According to HSE06 hybrid DFT, the (11-20) surface of CdHgSTe (P3m1) (4.4 Å film) has an EA of 3.4 eV.
At the DFT-LDA level, a sheet of monoclinic BiSb<sub>3</sub>SeTe<sub>5</sub> (Cm) (layer count 2) (remark: doubtful) shows an EA of 4.6 eV.
At the PBE0@PBE level, the (111) surface plane of diamond (carbon) (H-capped slab of thickness 14.4 Å) shows an EA of 0.5 eV.
According to revPBE+D3(BJ), the tetragonal zinc tin antimonide(110) surface (I-42d) (8.9 Å thin film) has an EA of 4.3 eV.
At the HSE03 level, the (11-20) surface of Mg2Cl3Br (P-6m2) (4.3 Å film) shows an EA of 3.1 eV.
At the PBE+D3(BJ) level, a sheet of monoclinic In<sub>2</sub>Ga<sub>2</sub>S<sub>3</sub>Te (Cm) (thickness 1 layer) shows an EA of 4.3 eV.
According to DFT-LDA, the rhombohedral Pb<sub>2</sub>TeS(11-20) surface (R-3m) (4.4 Å thin film) has an EA of 3.6 eV.
According to DFT (PBE), the monoclinic Ba<sub>2</sub>BiTaO<sub>6</sub>(010) surface (9.1 Å thin film) has an EA of 3.5 eV.